We ran DFT-LDA on BaCa3Se4 (P4/mmm) (at 2 GPa) and found that its calculated energy band gap is 1.53 eV.

When GaIn$_3$Se$_3$S (R3m) (+4.5% shear strain between [1-100] and [0001]) is calculated with rev-vdW-DF2, the calculated energy band gap is 0.17 eV.

We ran HISS on Sc3Ni2Ga (P4/mmm) and found that its calculated energy band gap is 0.00 eV.

We ran DFT-LDA on AgAuS (silver gold sulfide) (P2$_1$/m) (-2% biaxial strain in the (100) plane) (remark: doubtful: the gap is so narrow that the bands may be crossed or inverted) and found that its calculated energy band gap is 0.07 eV.

We ran DFT-LDA on BiSbAs2 (R3m) (+1% uniaxial strain along [1-100], other dimensions held) and found that its calculated energy band gap is 0.00 eV.

When intermetallic IrPtCu$_6$ (P4/mmm) is calculated with r2SCAN meta-GGA, the calculated energy band gap is 0.00 eV.

When Mg$_2$CdZnTe$_4$ (magnesium cadmium zinc telluride) (P$\bar{4}$m2) is calculated with HSE06 hybrid DFT, the calculated energy band gap is 2.39 eV.

When isokite (MgCaPO$_4$F) (+3.38% shear strain between [100] and [010]) is calculated with vdW-DF-cx, the calculated energy band gap is 5.88 eV.

We ran mTASK on Cd2Hg2SSe3 (P3m1) and found that its calculated energy band gap is 0.78 eV.

When Zn$_4$MgSe$_2$Te$_3$ (R3m) (+1% uniaxial strain along [1-100]) is calculated with TASK, the calculated energy band gap is 1.91 eV.

When Sn$_3$SiO$_8$ (Cmmm) (on the lattice of Sn3GeO8) is calculated with HISS+SOC, the calculated energy band gap is 4.30 eV.

We ran r2SCAN+D3(BJ) on GaTlSSe (P6$_3$mc) and found that its calculated energy band gap is 0.46 eV.